Simulation summary

r2SCAN predicts that ordered FeSi0.75Ge1.25 (space group C2, No. 5) has a calculated band gap of 0.3 eV.

PBEsol gives Pt3CuNi4 (space group Pmm2, No. 25) (remark: without LO-TO splitting) a highest zone-center phonon of 261 cm⁻¹.

r2SCAN predicts that TiWCo9Cu (space group R3m) (+0.75% uniaxial strain along [1-100]) (remark: doubtful) has a density of states within about 0.4 eV of the Fermi level of 0.805 states/eV per atom, a spin polarisation near the Fermi level of -63.72 %, a largest spin moment on one atom of 1.653 μB, an energy relative to the unstrained cell of 0.426 meV/atom and a uniaxial stress, positive in tension of 1.525 GPa.

HSE06 gives GdFeGe2 (space group Cmcm, No. 63) (remark: doubtful: it relaxed to a cell whose proportions differ from the given one's by over 8%) a calculated band gap of 0.0 eV.